Simulation summary

At the DFT-HSE06 level, ordered YAl0.25In0.75O3 (space group P-1, No. 2) shows a calculated bandgap energy of 4.71 eV.